Calculations on La2Ru6SiGe3 in P-6m2 (-3.6% biaxial strain in the (0001) plane) with PET-MAD-S 1.6 (machine-learned potential) yield a volume of 16.7 Å³/atom.

With PBE+U, we obtain for BBaO₅V in P3₂21 a volume of 14.5 Å³/atom.

With GFN1-xTB (tight binding), we obtain for ordered InP₀.₄As₀.₆ in Imm2 a volume of 27.4 Å³/atom.

Calculations on SSeSn in P6₃mc (+1.5% equibiaxial strain in (0001)) with PBE+D3 yield a volume of 25.7 Å³/atom.

With PBE+D3(BJ), we obtain for AsGaInP in I2₁2₁2₁ a volume of 24.5 Å³/atom.

With SevenNet-0 (machine-learned potential), we obtain for Ge₂LaPd₂ in I4/mmm a volume of 19.9 Å³/atom.

Calculations on GaAl6 in C2/m with PET-OMat-S (machine-learned potential) yield a volume of 16.7 Å³/atom.

With PET-MAD-S 1.6 (machine-learned potential), we obtain for TaNb2VO10 in Pm (+1% uniaxial strain along [010]) a volume of 13.5 Å³/atom.